Computed values

Formula, Symmetry, Case, Method, Remark, Result, measured
CsW₃Cl₉, P-3, "+1.6% biaxial strain in (0001), no Poisson relaxation", DFT-r2SCAN, "doubtful: the average over energy may be far from the value at the Fermi level itself, and can even change the other way", density of states within about 0.4 eV of the Fermi level 0.358 states/eV per atom, -
Pt₄Na₇Sb, R3m, cell parameters taken from Pt₄Bi₇Sb, DFT (LDA), -, density of states within about 0.4 eV of the Fermi level 0.317 states/eV per atom, -
MnAu, C2/m, -0.5% biaxial strain in the (100) plane, DFT-PBE, -, density of states within about 0.4 eV of the Fermi level 0.757 states/eV per atom; largest spin moment on one atom 3.615 μB, "unstrained MnAu (distorted CsCl type, P4/mmm): ordered moment = 3.5 μB (for Mn)"
δ-MoN, P6₃mc, -, PW91, -, density of states within about 0.4 eV of the Fermi level 0.407 states/eV per atom, -
WNb₃S₇Se, P3m1, -, DFT (LDA), doubtful, density of states within about 0.4 eV of the Fermi level 0.537 states/eV per atom, -
WMo2N3, P-3m1, "+2% uniaxial strain along [0001], other dimensions held", DFT-PBE, -, density of states within about 0.4 eV of the Fermi level 0.502 states/eV per atom, -
InLi₇O₄, Pmmm, -, PBE+D3(BJ), -, density of states within about 0.4 eV of the Fermi level 0.230 states/eV per atom, -
Hf₃ScTi₄Si₈, Pm, "(001) biaxial strain, ε = +1.6%", DFT-r2SCAN, -, density of states within about 0.4 eV of the Fermi level 0.382 states/eV per atom, -
PtSn3P2, P1, -0.8% biaxial strain in the (001) plane, DFT-PBEsol, -, "density of states within about 0.4 eV of the Fermi level 0.174 states/eV per atom; energy relative to the unstrained cell 1.264 meV/atom; mean in-plane stress, positive in tension -1.157 GPa", -
Ti₂MgS₄, Fd-3m, 9 GPa, DFT-PBE, -, density of states within about 0.4 eV of the Fermi level 0.637 states/eV per atom, -
ordered TiMoGe₁.₅Si₂.₅, Amm2, -, optB88-vdW, -, density of states within about 0.4 eV of the Fermi level 0.479 states/eV per atom, -
In₆P₂As₃Sb, P3m1, "(0001) biaxial strain, ε = +3%", DFT-r2SCAN, -, "density of states within about 0.4 eV of the Fermi level 0.435 states/eV per atom; energy relative to the unstrained cell 12.47 meV/atom; mean in-plane stress, positive in tension 2.723 GPa", -
TaNb3Co8, P-4m2, -1% biaxial strain in the (001) plane, DFT-PBE, -, "density of states within about 0.4 eV of the Fermi level 1.418 states/eV per atom; energy relative to the unstrained cell 2.175 meV/atom; mean in-plane stress, positive in tension -3.694 GPa", -
ordered NbWS₃.₅Se₀.₅, P3m1, uniaxially strained by +1.5% along [1-100], DFT (LDA), doubtful, density of states within about 0.4 eV of the Fermi level 0.357 states/eV per atom, -
Fe₇CoNi₆, P4/mmm, -, LDA (VWN), -, density of states within about 0.4 eV of the Fermi level 1.101 states/eV per atom; spin polarisation near the Fermi level -5.50 %; largest spin moment on one atom 2.437 μB, -
HfMoSi, Pnma, [100]–[010] shear strain: +3.38%, DFT-r2SCAN, -, density of states within about 0.4 eV of the Fermi level 0.398 states/eV per atom, -
RuCoNi2Si8, P4mm, -1.5% biaxial strain in the (100) plane, DFT (LDA), -, density of states within about 0.4 eV of the Fermi level 0.285 states/eV per atom, -
NiAg9Al2, P-3m1, at 2.5 GPa, DFT-r2SCAN, -, density of states within about 0.4 eV of the Fermi level 0.373 states/eV per atom, -
TaWMo₂Se₈, P-6m2, "(11-20) biaxial strain, ε = -1%", DFT (LDA), -, density of states within about 0.4 eV of the Fermi level 0.203 states/eV per atom, -
HfTi₂TaO₈, Cmmm, -, DFT-PBEsol, doubtful, density of states within about 0.4 eV of the Fermi level 0.343 states/eV per atom; spin polarisation near the Fermi level 53.88 %, -
InBN₂, R32, 4 GPa, TPSS, -, density of states within about 0.4 eV of the Fermi level 0.122 states/eV per atom, -
NbMoGe2Si2, Pm, "+1.5% biaxial strain in the (001) plane, other dimensions held", DFT-PBEsol, -, density of states within about 0.4 eV of the Fermi level 0.350 states/eV per atom, -
NbMo3Se8, Pmm2, "-2.25% biaxial strain in the (001) plane, other dimensions held", r2SCAN+D3(BJ), doubtful, density of states within about 0.4 eV of the Fermi level 0.259 states/eV per atom, -
WS₂, Pa-3, -, DFT (LDA), -, density of states within about 0.4 eV of the Fermi level 0.977 states/eV per atom; energy relative to the R3m structure 650.5 meV/atom; shear modulus (Hill average) 60.82 GPa; Young's modulus (Hill average) 163.8 GPa; Poisson's ratio (Hill average) 0.347; longitudinal speed of sound in a polycrystal 5.549 km/s, WS2 (P63/mmc): Young's modulus = 302.4 GPa (monolayer)